With HSE06, on the structure from r2SCAN, of the electrons alone, at long wavelengths, we obtain for La2Ti4O11 (P21) a Δn (HSE06) of 0.120 and a HSE06 refractive index of 2.347.
With a model fitted to full electron-phonon transport (PBEsol, on bands fitted to HSE06's, with spin-orbit coupling), we obtain for WMoTe4 (P-6m2) (carriers: holes) a peak directionally averaged thermoelectric power factor for holes, predicted by a model fit to full matrix elements of 46 μW/(cm K²).
With HSE06, we obtain for GaSbTe (Pnma) a theoretical Eg (direct) of 0.93 eV.
With HSE06, we obtain for Ag2CuSbSe4 (I-42m) a net magnetic moment μ of 0.00 μ_B/atom.
Calculations on Pb2BiAsF4 (P3m1) with rev-vdW-DF2 yield an E_form of -1.77 eV per atom.
With r2SCAN+rVV10, we obtain for MgZnSi2P4 (I-4) a K0 of 88 GPa.
Calculations on ZnGaAlSiAs4 (I-4) with HSEsol, of the electrons alone, at long wavelengths yield a refractive index anisotropy (Δn) of 0.008 and a refractive index of 3.136.
Calculations on HgGa4As4Te (P1) (start: r²SCAN, carriers: electrons) with G₀W₀@r2SCAN, with spin-orbit coupling where it matters, at 300 K yield a DOS mass of electrons mde from G0W0 quasiparticle bands of 0.05 mₑ.
With mBJ, we obtain for Ba2SrCaIn2Sb2O12 (P1) a band gap calculated with the modified Becke–Johnson potential of 3.23 eV.
With r2SCAN, we obtain for La6Al16Sn16Sb21 (P-3m1) a volume per atom of 31.9 A^3/atom.
Calculations on diaspore (AlO(OH)) (Pnma) with G₀W₀@r2SCAN yield a smallest direct energy gap from single-shot GW with r²SCAN orbitals and eigenvalues of 9.21 eV and a difference between the direct and fundamental band gaps (G0W0 from r2SCAN) of 0.00 eV.
With r2SCAN, we obtain for yttrium orthoaluminate (Pnma) (temperature: 300, grain: 20) a c-axis phonon thermal conductivity κph at T = 300 K (Boltzmann transport equation, r²SCAN meta-GGA) of 12.53 W m⁻¹ K⁻¹. Experiment gives it a thermal conductivity of 11 W/(m K) (orthorhombic, single crystal, 300 K, undoped).
Calculations on gamma′-gallium(II) selenide (R-3m) with r2SCAN with independent particles and HSE06's gap, at long wavelengths yield a long-wavelength birefringence in the independent-particle approximation of 0.002 and an index of refraction n(λ → ∞) at the independent-particle level of 2.70. When GaSe (hexagonal, P-6m2) is measured, the size of the birefringence is 0.34 (approximate). When GaSe (phase not stated) is measured, the refractive index is 2.75 (single crystal, at 1547 nm).
Calculations on Zn2GeS4 (I-42m) with r2SCAN yield an elastic shear modulus of 27 GPa and a modulus of elasticity of 69 GPa.
Calculations on the (100) facet of indium(III) phosphide with r2SCAN+rVV10 yield a surface energy per unit area of 1.09 J/m2. When InP (F-43m) is measured, the surface energy is 0.86 J/m² ((110) face, fracture surface energy).
With r2SCAN, we obtain for Re4Os2Ir (P63/mmc) a K0 of 401 GPa.
Calculations on MgCuSn (Pnma) with r2SCAN, from the optical spectrum yield a Drude plasma frequency of 5.79 eV.
Calculations on PtAlGe (F-43m) (spin-orbit: if heavy) with the Boltzmann equation for a metal (r2SCAN, scaled by Ziman's formula, with PBEsol's spin-orbit correction) yield a ρph(77 K) from Ziman's formula (r2SCAN, with any SOC correction) of 2.30 μΩ-cm.
Calculations on TiV2O7 (Cc) with r2SCAN+U+rVV10 yield an E_form of -2.57 eV per atom.
With r2SCAN+D4, we obtain for ZrTe2S (P21/m) a spectral width of the transparent region above the lowest plasmon frequency of 0.00 eV, a daylight transmittance at a film thickness of 10 nm of 25 %, a hyperbolic bandwidth of 0.14 eV, a CIELAB chroma C*ab of 6, a lightness L* of 73 and a CIE a* of -5.
With r2SCAN, we obtain for the (001) surface of Zr2CuGa3 (Cm) a surface energy per unit area of 1.65 J/m2.
Calculations on PbGeTeS (R3m) with HSE06 yield a theoretical Eg (direct) of 1.09 eV.
With r2SCAN, we obtain for Sc5MgOs4 (P4/m) a crystallographic density Dx of 9.64 g/cm³, an energy relative to competing phases of 49 meV/atom, a cohesive energy Ec of 5.76 eV per atom and a DOS at EF of 0.55 per eV per atom.
Calculations on orthorhombic perovskite barium titanium oxide with G0W0 with the Bethe-Salpeter equation (from r2SCAN) (remark: estimated for the indirect exciton, with the direct one at 4.13 eV) yield a theoretical optical band gap (G0W0-BSE) of 3.67 eV. Experiment gives BaTiO3 (tetragonal perovskite) a band gap of 3.2 eV (approximate value).